First-principles data

Within DFT-r2SCAN, yttrium scandate (P6₃cm, #185) (at 300 K) is found to have a wavenumber below which modes carry 50% of the heat in a polycrystal with 100 nm grains of 96 cm^-1 and a wavenumber below which modes carry 90% of the heat in a polycrystal with 100 nm grains of 239 cm^-1.
The Ag 3d5/2 core level of Ag2ZnSiO4 (Pc) was studied in DFT-HSE06, where its binding energy E_B (E_VBM = 0) equals 364.01 eV.